[r²SCAN+rVV10] Ta₂WO₇ (Immm): calculated density = 8.63 g/cm^3, energy above the convex hull of competing phases = 220 meV per atom, cohesive energy = 7.12 eV atom⁻¹, DOS at EF = 0.24 per eV per atom
[r²SCAN+rVV10] C₂N₂Se₂ (P2₁2₁2₁): calculated density = 2.88 g/cm^3, energy above the convex hull of competing phases = 598 meV per atom, cohesive energy = 4.49 eV atom⁻¹
[r²SCAN+rVV10] InMoN₂ (P3̄m1): calculated density = 7.67 g/cm^3, energy above the convex hull of competing phases = 50 meV per atom, cohesive energy = 4.93 eV atom⁻¹, DOS at EF = 0.18 per eV per atom
[r²SCAN+U+rVV10] FeSnSe₂O₆ (P1̄): calculated density = 5.02 g/cm^3, energy above the convex hull of competing phases = 66 meV per atom
[r²SCAN+U] Sr₆LaCuAl₄Os₄O₂₄ (P1): calculated density = 7.20 g/cm^3
[r2SCAN] MgSi₃ (Pbcm): calculated density = 2.19 g/cm^3, energy above the convex hull of competing phases = 70 meV per atom, cohesive energy = 3.94 eV atom⁻¹
[r²SCAN+U] ZnNi₂GeO₅ (C2/m): calculated density = 6.19 g/cm^3, energy above the convex hull of competing phases = 35 meV per atom
[r2SCAN] AlTa₃N₆ (Cm): calculated density = 7.94 g/cm^3, energy above the convex hull of competing phases = 118 meV per atom, cohesive energy = 6.85 eV atom⁻¹
[r2SCAN] Y₂AgCuO₄ (R3̄m): calculated density = 5.39 g/cm^3, energy above the convex hull of competing phases = 76 meV per atom, cohesive energy = 5.83 eV atom⁻¹
[r²SCAN+rVV10] SbSe₃ (P2₁): calculated density = 5.18 g/cm^3, energy above the convex hull of competing phases = 65 meV per atom, cohesive energy = 2.84 eV atom⁻¹
[r2SCAN] Sc₃SiB₄ (P6̄m2): calculated density = 3.51 g/cm^3, energy above the convex hull of competing phases = 116 meV per atom, cohesive energy = 5.95 eV atom⁻¹, DOS at EF = 0.44 per eV per atom
[r2SCAN] DyMn₈Si (Cmcm): calculated density = 6.47 g/cm^3, energy above the convex hull of competing phases = 32 meV per atom, DOS at EF = 0.65 per eV per atom
[r²SCAN+rVV10] Sr₃Ca₆SiSb₂N₂ (P3̄m1): calculated density = 3.61 g/cm^3, cohesive energy = 3.77 eV atom⁻¹
[r2SCAN] CaPd₅ (P6/mmm): calculated density = 8.85 g/cm^3, cohesive energy = 4.14 eV atom⁻¹, DOS at EF = 0.889 per eV per atom
[r²SCAN+rVV10] SnSe₃ (P1): calculated density = 5.41 g/cm^3, energy above the convex hull of competing phases = 18 meV per atom, cohesive energy = 3.21 eV atom⁻¹
[r2SCAN] Mn3IrBe (P4mm): calculated density = 9.20 g/cm^3, energy above the convex hull of competing phases = 784 meV per atom, cohesive energy = 3.71 eV atom⁻¹, DOS at EF = 0.51 per eV per atom